Computed values

| compound | case | theory | remark | E<sub>ZPL</sub> (hole capture, initial charge 0) [eV] | Franck-Condon shift d<sub>FC</sub> for capture of a hole by a center of charge 0 [eV] | ⟨ħω⟩ (h⁺ capture, initial q = 0) [meV] | lower bound on the Huang–Rhys factor S for hole capture in charge state 0 | classical NMP hole-capture barrier (initial charge state 0) [eV] | PL peak position for radiative hole capture by the 0 charge state [eV] |
|---|---|---|---|---|---|---|---|---|---|
| corundum (Al<sub>2</sub>O<sub>3</sub>) | O-site H | DD-RSH-CAM | the carriers may be the host's own; a charge may not be stable; this method missed its lab check on levels | 8.35 | 2.06 | 114 | 18.0 | 4.80 | 6.29 |